Simulation summary

| Compound | Space group | Case | Functional | Remark | Result |
|---|---|---|---|---|---|
| migration of O vacancies along the (100) twin boundary in the monoclinic phase of ZrO₂ | - | charge 0 | r²SCAN | this method missed its lab check; not relaxed in its magnetic state | diffusion barrier along [001] 1.40 eV |
| cubic Mo₃Si (trimolybdenum silicide) | Pm-3n | vacancy-mediated migration of bismuth, on the Mo sublattice, in a pair with one Mo vacancy | optB86b-vdW on r2SCAN geometries | not checked against measurements; an upper bound; activation energies built on it missed their lab check | diffusion barrier along [010] 3.54 eV; upper bound on the barrier to 3D long-range migration, Em 3.59 eV; highest transition-state energy among the impurity hops, referenced to the ground-state impurity–vacancy complex 2.07 eV |